Calculated properties

When Mo₂S₂TeSe (space group P3m1, #156) (1 + 1 superlattice) is calculated with PBE+D3(BJ) (remark: doubtful), the mean electronic relative permittivity is 15.32 and the long-wavelength refractive index (mean over directions) is 3.914.

We ran PBE0@PBE on Hf₂SiGeO₈ (space group Cmmm, #65) (1 + 1 superlattice) and found that its computed band gap is 4.20 eV.

When NaLiSb₂Se₄ (space group Pmm2, #25) (1 + 1 superlattice) is calculated with MACE-MPA-0 (machine-learned potential), the volume is 25.5 Å³ per atom.

When an ultrathin sheet of GeC (two layers, turned 180°, C over Ge) is calculated with DFT-PBEsol, the electron affinity is 2.68 eV.

We ran DFT-PBE on Ti₂MoWCN (space group Imm2, #44) (1 + 1 superlattice) and found that its formation energy is -0.60 eV per atom.

We ran PBE+D3(BJ) on CuAgIn₂S₄ (space group P-4m2, #115) (2 + 2 superlattice) (remark: doubtful: it includes the strain energy of another functional's geometry) and found that its formation energy is -0.50 eV per atom.

We ran MACE-MPA-0 (machine-learned potential) on VCrS₄ (space group I-4, #82) (1 + 1 superlattice) and found that its formation energy is -0.49 eV per atom.

We ran DFT-PBE on ZrTiN2 (space group P4/nmm) (4 + 4 superlattice) and found that its density is 6.317 g/cm³, its mean distance to the nearest neighbour is 2.141 Å, its lattice constant a is 3.151 Å, its lattice constant c is 17.70 Å, its mean distance from Zr to its 6 nearest neighbours is 2.255 Å and its mean distance from Ti to its 6 nearest neighbours is 2.191 Å.

When MoNi3 (space group Pmmn) is calculated with PET-OMat-S (machine-learned potential), the formation energy is -0.10 eV per atom.

We ran SevenNet-l3i5 (machine-learned potential) on LaScNb2O8 (space group I-4) and found that its volume is 12.9 Å³ per atom.

When NiAuZn₂ (space group P4/mmm, #123) is calculated with DFT-PBE, the density of states within about 0.4 eV of the Fermi level is 0.380 states/eV per atom.

We ran rVV10 on In₃PSb₂ (space group P3m1, #156) and found that its computed band gap is 0.00 eV.